Fe2PtNi9 (P4/mmm), +3% biaxial strain in the (001) plane by r2SCAN → near-Fermi-level density of states (DOS, window half-width ≈ 0.4 eV) 0.829 states/eV per atom, spin polarization near the Fermi level -62.88 %, maximum spin magnetic moment on a single atom 3.130 Bohr magnetons
ferroelectric LiNbO3 (R3c) by PBE0@PBE → calculated direct band gap 6.178 eV; vs measured: smallest direct gap 3.8 eV (single crystal, optical absorption)
hexagonal WSi2 (P6422) by CHGNet 0.3.0 (machine-learned potential) → bulk modulus K 135 GPa; vs measured: WSi2 (I4/mmm): bulk modulus 222 GPa
TiTaCo6 (P4/mmm), +4.5% biaxial strain in the (100) plane, other dimensions held by PBEsol (remark: doubtful) → magnetic moment per atom 0.57 μB/atom
lanthanum yttrium aluminum oxide (LaYAl2O6) (R32), +1.5% biaxial strain in the (10-10) plane, other dimensions held by MACE-MPA-0 (machine-learned potential) (remark: doubtful: the cells may differ in a second way, such as a distortion that only some of them made, so their differences needn't come from the stated change) → strain energy 5.346 meV atom⁻¹, ⟨σ∥⟩ (tension positive) 5.789 GPa
Al5NP2As2 (R3m) by r2SCAN+rVV10 → average electron effective mass 0.19 m0
ZnGa2 intermetallic (I4/mcm) by PET-OMAD-S (machine-learned potential) → average volume per atom 16.7 A^3/atom
MoNbCN (P4/mmm) by PET-OMat-S (machine-learned potential) → elastic stiffness coefficient c44 67.09 GPa, Voigt-Reuss-Hill Poisson ratio ν_VRH 0.326, longitudinal acoustic velocity (polycrystalline average) 7.439 km s⁻¹, transverse acoustic velocity vT in polycrystalline form 3.780 km s⁻¹, elastic-constant Debye temperature TD 571.9 K
PbHgSSe (Pmm2), at 3 GPa by PBEsol → average volume per atom 23.4 A^3/atom
TaWCo6 intermetallic (P-6m2) by LDA (VWN) → near-Fermi-level density of states (DOS, window half-width ≈ 0.2 eV) 0.983 states/eV per atom
cadmium copper aluminum oxide (CdCuAl4O8) (F-43m) by PBEsol → crystallographic density Dx 4.866 g/cm^3, average nearest-neighbour interatomic distance 1.938 Å, cell length a 8.253 Å, mean distance between the copper site and the 4 closest atoms 1.999 Å
ordered In0.5Ga0.5Se (I222), -1% uniaxial strain along [010] by PBEsol → average volume per atom 24.3 A^3/atom